Computed values

Q: What does DD-r2SCANH give for CaMnTeSO8 [P3m1]?
A: The total magnetic moment per atom is 0.42 Bohr magnetons per atom.

Task: estimate the HSE06 result for Cd2MnPN4 [Fmm2].
Answer: total magnetic moment per atom 0.00 Bohr magnetons per atom